First-principles data

According to hybrid DFT (HSE06), CoCuTi2 (Imm2) (on the lattice of CoCuAl2) (remark: without LO-TO splitting) has a highest Γ-point phonon frequency of 365 cm^-1.
At the DFT (r2SCAN) level, orthorhombic Nb5Mo (No. 65) (remark: without LO-TO splitting) shows a highest Γ-point phonon frequency of 232 cm^-1.
At the DFT (PBEsol) level, Li2Al2SeS3 (C2) (remark: without LO-TO splitting) shows a highest Γ-point phonon frequency of 430 cm^-1.
At the hybrid DFT (HSE06) level, tetragonal Fe2PtPd (No. 123) (remark: without LO-TO splitting) shows a highest Γ-point phonon frequency of 242 cm^-1.
According to DFT (PBEsol), KLi2As (R-3m) (remark: without LO-TO splitting) has a highest Γ-point phonon frequency of 431 cm^-1.
At the PET-MAD-S 1.6+D3(BJ) (machine-learned potential) level, trigonal ZrSn3S7Se (No. 156) ([11-20], [1-100] shear strain component = +3.38%) (remark: without LO-TO splitting) shows a highest Γ-point phonon frequency of 364 cm^-1.
According to GFN1-xTB (tight binding), orthorhombic ordered Si0.375Ge0.625 (No. 25) (remark: without LO-TO splitting) has a highest Γ-point phonon frequency of 426 cm^-1.
According to HSE06+D3(BJ), trigonal HfTiSe2Te2 (No. 164) (ε_[11-20] = +1%, uniaxial) (remark: without LO-TO splitting) has a highest Γ-point phonon frequency of 306 cm^-1.
According to DFT (PBEsol), rhombohedral Sr2AuO2Cl (No. 166) (remark: without LO-TO splitting) has a highest Γ-point phonon frequency of 598 cm^-1.
At the PET-OMat-S (machine-learned potential) level, tetragonal SnSi5C6 (No. 115) (remark: without LO-TO splitting) shows a highest Γ-point phonon frequency of 877 cm^-1.
At the DFT (r2SCAN) level, trigonal Hg2Mg4SeTe5 (No. 156) (remark: without LO-TO splitting) shows a highest Γ-point phonon frequency of 300 cm^-1.
According to DFT (PBEsol), tetragonal CuRhPt2Al4 (No. 99) (remark: without LO-TO splitting) has a highest Γ-point phonon frequency of 377 cm^-1.